1. AlCuHf4 in P4/mmm, in the Ti4CuAl lattice: r2SCAN-L near-Fermi-level density of states (DOS, window half-width ≈ 0.2 eV) 0.704 states/eV per atom
2. Re5Ta4Ti in P4/mmm, in the TiTa4Mn5 lattice: DFT (r2SCAN) compression modulus 483 GPa
3. PSi2Te3Y6 in C2/m, (001)-plane biaxial strain: +3%, cell clamped out of plane: DFT (PBEsol) near-Fermi-level density of states (DOS, window half-width ≈ 0.4 eV) 0.259 states/eV per atom, strain-induced change in total energy 22.05 meV per atom, direction-averaged in-plane stress σip (positive for tension) 4.301 GPa
4. CdIn2Pd3Y3 in Amm2: DFT (PBEsol) formation energy per atom -0.82 eV atom⁻¹
5. FeInSc2 in P4/mmm: DFT-LDA atomic volume 17.4 Å^3/atom
6. NbAlW2Ru4Co8 in I4mm: DFT (PBEsol) atomic volume 12.1 Å^3/atom
7. Na2LaInSe4 in P2/m: DFT (PBEsol) mh* (harmonic average over directions) 0.319 mₑ, GH 21.07 GPa, Hill-averaged Young's modulus 53.39 GPa, Poisson's ratio νH in the Hill approximation 0.267, polycrystalline longitudinal elastic wave velocity vl 3.663 km/s
8. Co3Ru7 in P-6m2: DFT (PBEsol) (remark: doubtful) net magnetic moment μ 0.35 μB per atom
9. Be3HgS3Te in P3m1: hybrid DFT (HSE06) theoretical band gap 1.33 eV
10. Sr2CuSb in Fm-3m, on the lattice of Sr2AuSb: DFT (r2SCAN) (remark: doubtful) c11 62.74 GPa, c12 2.47 GPa, Poisson's ratio νH in the Hill approximation 0.132, polycrystalline longitudinal elastic wave velocity vl 3.264 km/s
11. Al3Cu4 in R3: AM05 (remark: doubtful: it includes the strain energy of another functional's geometry) relative total energy (Immm phase taken as zero) 30.92 meV per atom
12. LiLuNiPb in F-43m, (001) in-plane biaxial strain of +1.5%: MACE-MPA-0+D3(BJ) (machine-learned potential) strain-induced change in total energy 4.046 meV per atom, direction-averaged in-plane stress σip (positive for tension) 2.529 GPa
13. N3Sc2Ti in Cmmm: WC (remark: doubtful: it includes the strain energy of another functional's geometry) formation energy per atom -2.28 eV atom⁻¹
14. Ba2O6SnZr in P4/mmm: DFT (PBEsol) average electron effective mass 0.40 mₑ
15. KYFeCl6 in P312: DFT (PBEsol) atomic volume 28.5 Å^3/atom
16. GeLi2RaSe4 in I-42m, under uniaxial strain of -1.6% in the [100] direction: PET-MAD-S 1.6 (machine-learned potential) atomic volume 27.3 Å^3/atom